Computed values

Calculations on thermal ALD of TaN on N-terminated ε-TaN(10-11) from Ta(N(CH3)2)5, then NH3, then H2 (doses: 10 Pa for 2 s then 100 Pa for 10 s then 100 Pa for 10 s, with 5 s purges) with a mean-field microkinetic model on RPBE//rev-vdW-DF2 (worse than guessing on published processes) (remark: this model missed its lab check; the model lacks some of a nitride's states, so a lack of growth may be false; the model has no sink for the precursor's carbon, so any that stays limits growth; no growth of TaN; that may be false, as this functional puts deposition too far uphill) yield a net per-cycle N growth at 100 °C of 0.00 atoms/nm², a net per-cycle Ta growth at 100 °C of 0.00 atoms/nm², a net per-cycle N growth at 200 °C of 0.00 atoms/nm², a net per-cycle Ta growth at 200 °C of 0.00 atoms/nm², a net per-cycle N growth at 300 °C of 0.00 atoms/nm² and a net per-cycle Ta growth at 300 °C of 0.00 atoms/nm².

With HSE06-D3(BJ)//r2SCAN+rVV10, we obtain for the reaction Si2H6(g) → SiH3* + SiH3* (dissociative adsorption) at two neighbouring top atoms (bare C and bare C) on otherwise H-passivated 4H-SiC(000-1) (0.98 nm² supercell) (remark: not checked against measurements) an adsorption energy prior to reaction, negative for binding of -0.56 eV and an overall reaction energy, from the separated reactants to the product of -4.94 eV.